{"compound": "amorphous Ga-Zn-O with Ga:Zn = 1:1", "system": "Ga atom (with a share of the trapped electrons; neighbours O at 1.87, 1.90 and 1.99 Å; nearest metal Ga at 2.46 Å; 4.18 Å from the defect) at interstitial H (charge -1; as a hydroxyl; nearest metals Zn at 2.4 Å, Zn at 2.5 Å, Ga at 2.6 Å, Ga at 2.8 Å and Zn at 3.0 Å)", "method": "HSE06 on r2SCAN geometries", "remark": "such values missed their lab check; a learned potential made the glass; metals trap two of the electrons; includes a lasting rearrangement of the glass", "quadrupole interaction constant C_Q of the ⁷¹Ga nucleus [MHz]": 21.9, "quadrupole asymmetry parameter η": 0.52}
{"compound": "amorphous In-Zn-O with In:Zn = 1:5", "system": "O atom (bonded to 2 In and 2 Zn; 3.89 Å from the defect) at interstitial H (charge -1; as H on metal; nearest metals Zn at 1.7 Å, Zn at 1.7 Å, Zn at 2.1 Å, Zn at 2.6 Å and In at 3.1 Å)", "method": "HSE06 on r2SCAN geometries", "remark": "such values missed their lab check; a learned potential made the glass; usually not the lowest form at this charge", "nuclear quadrupole coupling constant C_Q of ¹⁷O [MHz]": -3.38}
{"compound": "Al GB diffusion, Σ5 (001) twist boundary in fcc Cu", "method": "PBEsol", "remark": "the same calculation in r2SCAN missed its lab check; may depend on the cell's width", "energy of the Al interstitial/interstitialcy relative to the lowest-energy Al configuration there [eV]": 0.63}
{"compound": "the reaction WOF* → WF* + O* on Si-terminated tetragonal WSi2(112) precovered with 9.6 F per nm²", "system": "1.24 nm² cell", "method": "rev-vdW-DF2", "remark": "the barrier may be too high, as the path starts above the reactants' lowest state; the surface itself rearranges; may include a further rebuilding of the surface", "transition-state W–O bond length for the bond being broken [Å]": 3.15, "abs(ν_imag) at the TS, rigid slab [cm⁻¹]": 58, "total net Bader charge of the adsorbed species in the TS geometry [e]": -1.16, "ZPE difference between transition state and initial state [eV]": -0.03}